Simulation summary

The reaction Si-C + NH3 → Si-NH2 + H-C of one molecule with one Si-C bond in amorphous SiCN:H with a hydrogen content of 39 at.% (simulation cell Si36N22C28H54) (at one 1.85 Å bond picked as typical, with the attacked Si bonded to 1 H, 1 N and 2 C, and the leaving C to 1 H and 3 Si at angles of 106°, 110° and 116° to the bond, in the product) was studied in r2SCAN+rVV10 (remark: the glass is a bond-switching model), where its QTAIM charge of the attacked Si center equals 2.87 e, its Bader charge of the leaving carbon equals -1.40 e, its partial charge (Bader) on the molecule's N equals -1.63 e and its Bader charge on the transferred H atom equals -0.05 e.

the surface reaction Al(C2H5)3Br* → Al(C2H5)3* + Br* on the Al-terminated γ-TiAl(110) surface was studied in harmonic transition-state theory on RPBE//rev-vdW-DF2, where its log10 of the forward rate constant in s⁻¹ at 200 °C equals 8.4, its log10 of the forward rate constant in s⁻¹ at 300 °C equals 9.3, its log10 of the forward rate constant in s⁻¹ at 400 °C equals 9.8 and its base-10 logarithm of the per-site reverse rate constant in s⁻¹ at 300 °C and unit coverages equals 12.2.

Within PBE0-D3(BJ)//ωB97X-D3(BJ), the gas-phase dissociative electron attachment e⁻ + RhCp(NCMe) → Rh(NCMe) + Cp⁻ (NCMe: acetonitrile) (remark: not checked against measurements) is found to have a reaction threshold energy from thermochemistry at 0 K of 1.31 eV.

Within rev-vdW-DF2, the dissociation of SiH2OCH(CH2N(CH3)2)(CH3)* into SiHOCH(CH2N(CH3)2)(CH3)* and H* on Si-terminated NiSi2(111) is found to have a length of the breaking Si-H bond in the transition state of 2.10 Å, a modulus of the imaginary harmonic frequency of the transition structure on a rigid slab of 353 1/cm, a net QTAIM charge on the adsorbate in the transition state of -0.42 e and a ZPE correction to Ea,fwd of -0.10 eV.

Within r2SCAN ΔSCF on r2SCAN+rVV10 geometries, an In atom (in ClIn; bonded to Cl, and to 3 Cu of the surface) of reacted InCl3 (split into ClIn (on Cu) and 2 × Cl (on Cu)) on clean (111) surface of copper (adsorption density 1.14 nm⁻²) (remark: not checked against measurements; other products may be lower) is found to have an In 3d5/2 binding energy shift relative to In bonded to 3 Cl in gas-phase InCl3, with the work function of the adsorbate-free surface added of -4.14 eV, an In 3d5/2 binding-energy shift excluding final-state relaxation, with the pre-adsorption surface work function added (reference: In bonded to 3 Cl in gas-phase InCl3) of -0.89 eV and a screening contribution to the In 3d5/2 binding energy shift with respect to In bound to 3 Cl in gaseous InCl3, with the work function of the adsorbate-free surface added of -3.25 eV.

Within TASK on r2SCAN geometries, 3C-SiC (F-43m) with Ge on 3.7% of the C sites (1.8×10²¹ cm⁻³) (periodic array of neutral dopants, at the undoped r2SCAN lattice, no spin-orbit coupling) (remark: not checked against measurements; the valence band edge is ill-defined) is found to have a calculated centre of gravity of the impurity band in the band gap above the top of the valence band of 0.49 eV, a calculated energy of the in-gap impurity band bottom with respect to the valence band edge of 0.09 eV, a calculated E_top − E_VBM for the impurity band in the gap of 0.85 eV, an occupancy of the in-gap impurity band of 100 %, a Ge character of the in-gap impurity band of 28 % and a weight of the in-gap impurity band on the neighbors of Ge of 19 %.

Within rev-vdW-DF2, γ-brass Rh2Zn11 is found to have a volume of 14.3 Å³/atom.

Within B2GP-PLYP-D3(BJ)//ωB97X-D3(BJ), the ion-pair dissociation channel e⁻ + ClO3F → ClO2F⁺ + O⁻ + e⁻ (gas phase, cation as loosely bound fragments) (remark: not checked against measurements) is found to have a reaction threshold energy from thermochemistry at 0 K of 12.92 eV.

F on O's site in amorphous InGaZnO4 of low density (5.53 g/cm³) (charge -1, as a fluoride ion, with two electrons trapped near it, with F bonded to Ga at 1.84 Å, In at 2.45 Å) was studied in r2SCAN (remark: a learned potential made the glass; in a larger cell the conduction band may take its electrons), where its harmonic frequency of the defect's highest localized mode with the host clamped equals 476 1/cm and its Bader partial charge on that fluorine equals -0.79 e.

the gas-phase dissociative electron attachment e⁻ + SiH2(NMe3) → SiH(NMe3) + H⁻ was studied in CCSD(T)//ωB97X-D3(BJ) (remark: not checked against measurements), where its reaction threshold energy from thermochemistry at 0 K equals 2.61 eV.

Within r2SCAN + Kubo-Greenwood on PBEsol geometries, randomly placed F atoms on Rh sites in cubic RhAl [No. 221] (concentration 6% on the rhodium sublattice, 2.8 per 100 sites overall, frozen ions, orientationally averaged) (remark: not checked against measurements; many defects may have changed form on relaxing) is found to have a residual (zero-temperature) resistivity of 70.3 micro-ohm cm and a specific residual resistivity of the defects ρ0/c of 25 μΩ cm per % of sites.

the reaction CH4* → CH3* + H* on Al-terminated RuAl(100) precovered with 5.6 CH3 per nm² (lateral cell area: 1.07 nm²) was studied in RPBE//rev-vdW-DF2 (remark: the reactant is unbound in this method, so this means little), where its Ea from the adsorbed reactant equals 1.92 eV.

Co on Zr's site in ZrB2 [P6/mmm] was studied in PBEsol on r2SCAN geometries (remark: not checked against measurements; may not be converged with the cell's size), where its defect formation energy of dissolved Co, chemical potentials fixed by bulk Co and bulk Zr equals 4.90 eV.

SiH3* on Rh(111) at an acac precoverage of 1.3 nm⁻² (1.57 nm² cell, acac: acetylacetonate) was studied in rev-vdW-DF2 (remark: a bond is so stretched that an adsorbate may be little more than its pieces; an adsorbed state may be short-lived), where its smallest bond length between Si of the adsorbate and Rh of the surface equals 2.28 Å, its smallest bond length between H of the adsorbate and Rh of the surface equals 1.61 Å and its internal Si-H bond length of the adsorbate equals 1.50 Å.

An In atom (neighbours O at 2.09, 2.12, 2.17 and 2.44 Å; nearest metal Ga at 2.96 Å; 4.09 Å from the defect) with the most spin in its sphere at an O vacancy holding one H (charge 0; as H on metal; the missing O was bonded to 3 Ga; nearest metals Ga at 1.8 Å, Ga at 1.9 Å, Ga at 2.2 Å, Ga at 3.3 Å and In at 3.9 Å) in a-InGaO (In:Ga = 1:5) was studied in HSE06 on r2SCAN geometries (remark: a learned potential made the glass; the structure isn't a minimum in HSE06; this form is never the stable one in HSE06), where its l = 0 component of the spin population in the atom's PAW augmentation sphere equals 0.196 electrons, its p-orbital spin population in the atom's PAW sphere equals 0.082 electrons and its d contribution to the atomic spin moment inside the PAW sphere equals 0.010 electrons.

gaseous Rh(hfac)(CO)⁻ (doublet, anion of: carbonyl(hexafluoroacetylacetonato)rhodium) was studied in ωB97X-D3(BJ), where its Hirshfeld partial charge on rhodium equals 0.00 e, its Hirshfeld charge on the hexafluoroacetylacetonato ligand equals -0.67 e, its sum of Hirshfeld atomic charges over the CO ligand equals -0.33 e, its Hirshfeld ρs(Rh) equals 0.92, its Hirshfeld spin population on the hexafluoroacetylacetonato ligand equals 0.06 and its Hirshfeld spin population on the carbonyl ligand equals 0.03.